{"formula": "As1 Sb1 Si1 Zn1", "sg": "#24", "xc": "r2SCAN+SOC", "formation energy [eV/atom]": -0.12}
{"formula": "Ge2 Nb1 Si4 W2", "sg": "#107", "xc": "BLYP", "remark": "doubtful: it includes the strain energy of another functional's geometry", "formation energy [eV/atom]": 0.13}
{"formula": "ScAgSe2", "sg": "P212121", "xc": "HSE12s", "theoretical band gap [eV]": 1.84}
{"formula": "(110) Cl6 Cs2 Na1 Ti1 surface", "sg": "#225", "case": "slab thickness = 14.6 Å", "xc": "PET-OMat-S (machine-learned potential)", "surface energy [J/m2]": 0.17}
{"formula": "S4 Ti5", "sg": "#87", "xc": "DFT (PBEsol)", "lowest optical phonon at the zone centre (negative if imaginary) [cm⁻¹]": 144.5}
{"formula": "Co3 Ir3 Mo1 Nb1", "sg": "#38", "xc": "r2SCAN meta-GGA", "mean distance from Nb to its 12 nearest neighbours [Å]": 2.691}
{"formula": "Ag5 Au7", "sg": "#12", "case": "neutral Ag vacancy (next to 2 Ag and 10 Au), supercell of 36 atoms", "xc": "rev-vdW-DF2", "density of states within about 0.4 eV of the Fermi level [states/eV per atom]": 0.274}
{"formula": "Ti3ZnAl", "sg": "Cmcm", "xc": "PET-OMat-S (machine-learned potential)", "volume [Å³/atom]": 16.2}
{"formula": "Au2 Cs2 S4 Sn1", "sg": "#70", "case": "neutral H interstitial, supercell of 36 atoms", "xc": "r2SCAN meta-GGA", "largest shift of a host atom [Å]": 0.514}
{"formula": "Mn2 Ni5 Si1", "sg": "#55", "case": "Co substitutional on Mn, site fraction 1/8", "xc": "HSE12s", "density of states within about 0.4 eV of the Fermi level [states/eV per atom]": 0.150, "spin polarisation near the Fermi level [%]": 44.62, "net spin moment of the cell [μB]": 46.4, "largest spin moment on one atom [μB]": 4.081}
{"formula": "breyite (CaSiO3)", "sg": "#2", "case": "Bi substitutional on Ca (site 1 of 3), site fraction 1/6", "xc": "r2SCAN meta-GGA", "net spin moment of the cell [μB]": 1, "largest spin moment on one atom [μB]": 0.243}
{"formula": "Cl4 W1", "sg": "#12", "case": "neutral Cl interstitial, 40-atom cell, Cl-rich growth conditions", "xc": "rVV10", "formation energy [eV]": 0.88}
{"formula": "(110) Ag1 Ca1 Sr1 surface", "sg": "#107", "case": "slab thickness = 10.7 Å", "xc": "optPBE-vdW", "density of states within about 0.2 eV of the Fermi level [states/eV per atom]": 0.895}
{"formula": "Mo1 Se4 Te4 W3", "sg": "#187", "case": "Ta substitutional on Mo, site fraction 1/4", "xc": "r2SCAN meta-GGA", "remark": "doubtful: it includes the strain energy of another functional's geometry", "substitution energy [eV]": -0.79}
{"formula": "Ba1 In2 Sb1", "sg": "#99", "xc": "HSE12s", "density of states within about 0.4 eV of the Fermi level [states/eV per atom]": 0.243}
{"formula": "(110) Bi1 Mg2 Pd1 surface", "sg": "#123", "case": "slab thickness = 4.6 Å", "xc": "r2SCAN meta-GGA", "density of states within about 0.2 eV of the Fermi level [states/eV per atom]": 0.363}